Simulation summary

| Compound | Space group | measured | Method | Result |
|---|---|---|---|---|
| CaLaAsS | R3m | - | r2SCAN+rVV10 | hole mass (in the ab plane) 0.80 m_e; hole mass (along c) 1.0 m_e |
| InAlCrF$_{6}$ | C2 | - | r2SCAN+U | hole mass (at 22° from [10−1]) 18 m_e; hole mass (along b) 24 m_e |
| Ba3U2NpO9 | C2/m | - | r2SCAN+U | hole mass (along b) 2.5 m_e; hole mass (at 16° from [10−1]) 4.6 m_e; hole mass (at 3° from [101]) 47 m_e |
| Ba2Pd(PO4)2 | C2/m | - | r2SCAN | hole mass (along b) 1.6 m_e |
| delafossite silver indium oxide | R$\bar{3}$m | - | r2SCAN | hole mass (in the ab plane) 1.2 m_e; hole mass (along c) 1.7 m_e |
| Cs$_{2}$GeP$_{4}$O$_{13}$ | P$\bar{1}$ | - | r2SCAN | hole mass (at 5° from a) 19 m_e |
| C15H11BrN2O | P-1 | - | r2SCAN+rVV10 | hole mass (at 19° from the normal to the ac plane) 2.6 m_e; hole mass (at 20° from [11−1]) 13 m_e; hole mass (at 12° from [101]) 22 m_e |
| apatite-type Sr$_{5}$(AsO$_{4}$)$_{3}$F | - | - | r2SCAN | hole mass (in the ab plane) 23 m_e; hole mass (along c) 7.6 m_e |
| K$_{2}$YSbTe$_{4}$ | P2/m | - | r2SCAN+rVV10 | hole mass (along a) 0.46 m_e; hole mass (along b) 1.0 m_e; hole mass (normal to the ab plane) 9.4 m_e |
| 24R-zinc sulphide | - | ZnS (wurtzite, P63mc): hole mass = 1.4 m_e (along c); ZnS (α, P63mc): hole mass = 0.5 m_e (in the basal plane) | r2SCAN | hole mass (in the ab plane) 1.0 m_e; hole mass (along c) 1.5 m_e |
| KTlBe$_{2}$F$_{8}$ | C2/m | - | r2SCAN | hole mass (at 15° from [10−1]) 7.0 m_e; hole mass (along b) 7.7 m_e |
| K$_{2}$CdPdO$_{4}$ | P2/m | - | r2SCAN | hole mass (along b) 0.72 m_e; hole mass (at 9° from a) 1.5 m_e; hole mass (at 9° from the normal to the ab plane) 4.7 m_e |
| CsSnSeS$_{2}$ | P$\bar{1}$ | - | r2SCAN+rVV10 | hole mass (at 19° from [111]) 1.3 m_e; hole mass (at 16° from [01−1]) 3.5 m_e; hole mass (at 10° from [1−1−1]) 10 m_e |
| CsKCd$_{2}$Sb$_{2}$ | P$\bar{3}$m1 | - | r2SCAN+rVV10 | hole mass (in the ab plane) 0.23 m_e; hole mass (along c) 3.9 m_e |
| K$_{2}$BO$_{2}$(OH) | Pnma | - | r2SCAN | hole mass (along a) 2.0 m_e |
| C$_{12}$H$_{28}$O$_{4}$P$_{2}$PtS$_{4}$ | P$\bar{1}$ | - | r2SCAN+rVV10 | hole mass (along a) 4.5 m_e |